Simulation summary

Q: What does PBE+D3(BJ) give for a sheet of BiTeCl (P63mc) (2 layers)?
A: The cleavage energy is 0.35 J/m².